DFT results

SiH3 adsorbed on Ni/Si-terminated NiSi(111) precovered with 1.3 iPr-amd per nm², 1.54 nm² cell, iPr-amd: N,N'-diisopropylacetamidinate by r2SCAN+rVV10//rev-vdW-DF2 (remark: the same calculation in rev-vdW-DF2 missed its lab check on clean surfaces) -> formation energy w.r.t. SiH4(g) + H2(g) -0.86 eV
near-interface O interstitial at HfO2 on GaN(0001), 3.5 Å into the amorphous HfO2 from interface 1, the Ga face, (0001), of GaN against HfO2, bonded to 3 Hf + 1 O at charge 0, bonded to 4 Hf at charge -2, Fermi level at the VBM of GaN, against O2 molecules by HISS (remark: one site in one model; includes a wider rearrangement of the stack; not converged with the cell's size; not checked against measurements) -> E^f (q = 0) 0.94 eV, E^f (q = -2) 2.71 eV
SiH3SiH2SiH2 on Ru/Si-terminated RuSi(110) (CsCl type) with 7.2 Cl/nm² precoverage, slab cell with a surface area of 0.97 nm² by optB88-vdW//rev-vdW-DF2 (remark: the same calculation in rev-vdW-DF2 missed its lab check on clean surfaces; the surface itself rearranges; the layer rearranges into a higher form than its reference, and a lower one may exist) -> formation energy w.r.t. SiH4(g) + H2(g) -0.93 eV
CH2CH2NCH2 adsorbed on the (10-11) facet of Ni2Al3 with Al as the terminating layer by optB88-vdW//rev-vdW-DF2 (remark: the same calculation in rev-vdW-DF2 missed its lab check) -> formation energy (gas-phase references: CH4, NH3, H2) 1.51 eV
interstitial oxygen near the 4H-SiC(11-20)/SiO2 interface, 0.4 Å into the amorphous SiO2 from interface 2, bonded to 1 C + 2 Si at charge 0, bonded to 2 Si at charge -2, Fermi level at the VBM of 4H-SiC, against O2 molecules by HISS (remark: one site in one model; not checked against measurements) -> E^f (q = 0) 0.63 eV
SiI2CH3 adsorbate on the Si/Ti-terminated Ti5Si3(0001) facet by RPBE//rev-vdW-DF2 (remark: the same calculation in rev-vdW-DF2 missed its lab check; the program warned about an electronic state) -> formation energy relative to CH4(g), SiH4(g), HI(g) and H2(g) -2.56 eV
N_O defect near the interface of SiO2 with the polar faces of Al0.25Ga0.75N, 2.2 Å into the amorphous SiO2 from interface 1, the metal face, (0001), of Al0.25Ga0.75N against SiO2, at a site bonded to 2 Si, Fermi level at the VBM of Al0.25Ga0.75N, against N2 molecules and O2 molecules by HSE06 (remark: one site in one model; not checked against measurements) -> E^f (q = +1) 3.95 eV, E^f (q = 0) 5.20 eV
Ge on Si's site near the interface of SiO2 on Si0.75Ge0.25(001) strained to Si, 1.8 Å into the amorphous SiO2 from interface 2, at a site bonded to 4 O, Fermi level at the VBM of Si0.75Ge0.25, against Ge and Si by HISS (remark: one site in one model; not checked against measurements) -> E^f (q = 0) 3.48 eV
RhCl2 on Al/Rh-terminated RhAl(110) with 4.9 preadsorbed I atoms/nm², slab cell with a surface area of 1.01 nm² by optB88-vdW//rev-vdW-DF2 (remark: the same calculation in rev-vdW-DF2 missed its lab check on clean surfaces) -> formation energy relative to Rh(s), HCl(g) and H2(g) -0.87 eV, change in E_ads with respect to the pristine surface (positive = less strongly bound) 0.90 eV
interstitial F in amorphous Ga-Zn oxide (Ga:Zn = 1:2), at a site where it rests at charge -1 as a fluoride ion, with F bonded to Zn at 2.00 Å, Zn at 2.15 Å, Zn at 2.24 Å, Fermi level at the conduction band minimum, against ½F2 by r2SCAN (remark: a learned potential made the glass; not checked against measurements; one site in one model) -> defect formation energy E^f[X^q] for q = -1 -3.96 eV
CH3CH2CH2C adsorbed on Ir(100) by r2SCAN+rVV10//rev-vdW-DF2 (remark: the same calculation in rev-vdW-DF2 missed its lab check) -> formation energy w.r.t. CH4(g) + H2(g) 1.84 eV
SiH3SiHSiH3 adsorbed on Si-terminated tetragonal WSi2(112) precovered with 4.0 N(CH3)2 per nm², slab cell with a surface area of 1.24 nm² by RPBE//rev-vdW-DF2 (remark: the same calculation in rev-vdW-DF2 missed its lab check on clean surfaces) -> formation energy w.r.t. SiH4(g) + H2(g) 1.70 eV, change in E_ads with respect to the pristine surface (positive = less strongly bound) 2.01 eV
Al(CH3CH(CH2)CH3)2Cp adsorbed on Al-terminated NiAl(100) by rev-vdW-DF2 (remark: this method missed its lab check; a bond is so stretched that an adsorbate may be little more than its pieces; an adsorbate's ring lies on the surface, and has nearly left its metal) -> formation energy E_f with respect to Al(CH3CH(CH2)CH3)2Cp(g) -2.94 eV, formation energy relative to Al(s), CH4(g) and H2(g) 7.95 eV
CHOH adsorbed on O-precovered Ru(0001) with 9.8 O atoms per nm², slab cell with a surface area of 1.02 nm² by RPBE//rev-vdW-DF2 (remark: the same calculation in rev-vdW-DF2 missed its lab check on clean surfaces) -> formation energy (gas-phase references: CH4, H2O, H2) 2.12 eV
O vacancy close to the Al0.25Ga0.75N(0001)/Al2O3 interface, 0.8 Å into the amorphous Al2O3 from interface 1, the Ga face, (0001), of Al0.25Ga0.75N against Al2O3, at a site bonded to 2 Al + 1 Ga, Fermi level at the VBM of Al0.25Ga0.75N, against O2 molecules by HSE06 (remark: one site in one model; a lower structure may be missing; not checked against measurements) -> E^f (q = +2) 0.89 eV
cyclo[C(CCH)CCHCHCH] adsorbed on Rh(211) precovered with 15.0 O per nm², 1.07 nm² cell by r2SCAN+rVV10//rev-vdW-DF2 (remark: the same calculation in rev-vdW-DF2 missed its lab check on clean surfaces; the surface itself rearranges; the search may have missed a lower arrangement of the layer; the slab's lower magnetic state isn't used) -> formation energy w.r.t. CH4(g) + H2(g) 12.21 eV, change in E_ads with respect to the pristine surface (positive = less strongly bound) 5.16 eV